{"formula": "SnNiRhHf", "sg": "F-43m, #216", "case": "(110)-oriented surface, 4.5 Å film", "xc": "HSE06", "work function [eV]": 3.99}
{"formula": "MoIr3", "sg": "P63/mmc", "case": "(10-10) surface, 14.2 Å film", "xc": "r2SCAN+SOC", "remark": "doubtful: it includes the strain energy of another functional's geometry", "γ_surf [J m-2]": 3.03}
{"formula": "Zn2CdMgTe4", "sg": "P3m1, #156", "case": "Bi-for-Te substitution (next to 4 Zn), 1 in 16", "xc": "r2SCAN", "remark": "doubtful: the moment doesn't fit the electron count, so bands are partly filled on this k-mesh", "total magnetization of the cell [μB]": 0.778, "largest local spin magnetic moment μ_spin [μB]": 0.181}
{"formula": "Ge6TeSe5", "sg": "Cm", "case": "(010) surface, 5.9 Å film", "xc": "PBEsol", "γ_surf [J m-2]": 0.42}
{"formula": "Ni3Si", "sg": "Pm-3m", "case": "(311) surface, 6.3 Å film", "xc": "r2SCAN", "γ_surf [J m-2]": 2.49}
{"formula": "antiferrodistortive strontium titanate", "case": "Lu-for-Ti substitution, 1 in 8", "xc": "MACE-MPA-0 (machine-learned potential)", "substitution energy [eV]": 1.01}
{"formula": "Ga6RhY2", "sg": "P-3, #147", "case": "neutral Rh antisite on the Y site, 27-atom cell", "xc": "r2SCAN", "average outward movement of the atoms coordinating the defect site [Å]": -0.028, "maximum host-atom displacement [Å]": 0.291}
{"formula": "AgPdF4", "sg": "P2_1/c, #14", "case": "(001)-oriented surface, 8.4 Å film", "xc": "HSE06", "remark": "doubtful: a missing or small moment may come from starting with too little spin, or none", "calculated bandgap [eV]": 0.00}
{"formula": "Au4Mg4Ba3", "sg": "Immm, #71", "case": "neutral Au vacancy defect (next to 3 Ba and 6 Mg), 33-atom cell, from the pure elements", "xc": "PBEsol", "defect formation enthalpy ΔH_f [eV]": 1.98}
{"formula": "SnInMg2Sr", "sg": "I4mm, #107", "xc": "r2SCAN+SOC", "calculated bandgap [eV]": 0.00}
{"formula": "ZrHfSSe3", "sg": "Cm, #8", "case": "2D form, 2 layers", "xc": "r2SCAN+rVV10", "calculated bandgap [eV]": 0.80}
{"formula": "CdCaI4", "sg": "C2/m, #12", "case": "2D form, 1 layer", "xc": "rVV10", "electron effective mass [m0]": 0.44}
{"formula": "In3AlP4", "sg": "I-42m", "case": "neutral Al interstitial, 32-atom cell", "xc": "PBEsol", "maximum host-atom displacement [Å]": 0.181}
{"formula": "In2Mg5Sr", "sg": "Immm, #71", "case": "(010)-oriented surface, 8.7 Å film", "xc": "HSE06", "calculated bandgap [eV]": 0.00}
{"formula": "U2SiGeO7N", "sg": "P1, #1", "case": "close pair", "xc": "HSE06", "remark": "doubtful", "calculated largest E_g near the Fermi energy [eV]": 0.985}
{"formula": "K3Ag3Sb2", "sg": "R-3m", "case": "Bi substituting for Sb, 1 in 8", "xc": "HSE06", "calculated largest E_g near the Fermi energy [eV]": 1.749, "calculated highest occupied to lowest unoccupied eigenvalue gap [eV]": 1.749}
{"formula": "osmium disilicide", "sg": "Cmce, #64", "case": "Mn-for-Os substitution (site 2 of 2), 1 in 8", "xc": "r2SCAN", "total magnetization of the cell [μB]": 1, "largest local spin magnetic moment μ_spin [μB]": 1.410}
{"formula": "Ir2MnTa", "sg": "P4/mmm, #123", "case": "neutral Ta antisite on the Mn site, 32-atom cell", "xc": "r2SCAN", "remark": "doubtful: it relaxed to a cell whose proportions differ from the given one's by over 8%", "near-Fermi-level density of states (DOS, window half-width ≈ 0.4 eV) [states/eV per atom]": 0.570, "spin polarisation of the electronic states near the Fermi level [%]": -27.62, "total magnetization of the cell [μB]": 23.05, "largest local spin magnetic moment μ_spin [μB]": 3.667}
{"formula": "Sc4GeTe4", "sg": "C2/m, #12", "case": "(110)-oriented surface, 15.1 Å film", "xc": "LDA", "remark": "doubtful: the gap is so narrow that the bands may be crossed or inverted", "calculated bandgap [eV]": 0.03}
{"formula": "palladium triphosphide", "sg": "Im-3, #204", "case": "Se-for-P substitution, 1 in 24", "xc": "PBEsol", "substitution energy [eV]": 0.80}
{"formula": "antimony oxysulfide", "sg": "Cmc2_1, #36", "case": "(100)-oriented surface, 7.7 Å film", "xc": "rVV10", "remark": "doubtful: the cells may differ in a second way, such as a distortion that only some of them made, so their differences needn't come from the stated change", "ionization energy [eV]": 5.29}
{"formula": "W2V2BC3", "sg": "Cm, #8", "xc": "vdW-DF-cx", "remark": "doubtful: it includes the strain energy of another functional's geometry", "mixing energy relative to VWB2 and VWC2 in the Amm2 structure [meV/atom]": 333.2}
{"formula": "AgInSeTe", "sg": "Cc", "case": "(010) surface, 8.8 Å film", "xc": "sX-LDA", "conduction band minimum below the vacuum level [eV]": 4.48}
{"formula": "Co3IrRu", "sg": "Imm2, #44", "case": "(010)-oriented surface, 7.1 Å film", "xc": "r2SCAN", "remark": "doubtful: it includes the strain energy of another functional's geometry", "γ_surf [J m-2]": 2.47}